Computed values

tetragonal Tl3CdF5 (space group P4/nmm) by r²SCAN+rVV10 → V/N 18.8 Å3/atom
AlAcTeO6 (space group P312) by HSE06 → V/N 13.5 Å3/atom
tetragonal LiLa2P2 (space group P4/nmm) by r2SCAN → V/N 23.9 Å3/atom
MoFeB (space group Pnma), no spin by PBE → V/N 10.3 Å3/atom